According to r2SCAN meta-GGA, tetragonal Ti₄GaAl₅ (No. 83) has a density of electronic states at εF of 0.57 per eV per atom.